| crystal | space group | method | energy difference E(lowest other structure found) − E(crystal) with both relaxed by an ML potential instead of DFT [meV/atom] |
|---|---|---|---|
| Mo2O3 | No. 167 | a learned potential | 10 |